DFT results

| Compound | Space group | Theory | Bulk modulus B0 [GPa] |
|---|---|---|---|
| La2YRu3Si6 | C2/m | PET-OMat-S (machine-learned potential) | 113 |
| Ge5S2Se2Te | R3m | PET-MAD-S 1.6 (machine-learned potential) | 32 |